DFT results

Crystal; Space group; System; Method; Remark; Surface energy referenced to the bulk and molecular H2 [J/m2]
hexagonal diamond Si; P63/mmc; (10-10) surface, 10.0 Å film, hydrogen-capped; PET-OMat-S (machine-learned potential); -; 0.082
alpha-germanium; -; (110)-oriented surface, H-capped slab of thickness 10.0 Å; rSCAN; doubtful: it includes the strain energy of another functional's geometry; 0.339
zinc-blende Si0.5Ge0.5; -; (110)-oriented surface, H-capped slab of thickness 5.9 Å; PBE+D2; doubtful: it includes the strain energy of another functional's geometry; 0.391
zinc-blende carborundum; -; (110)-oriented surface, H-capped slab of thickness 6.2 Å; DFT-PBE; -; -0.093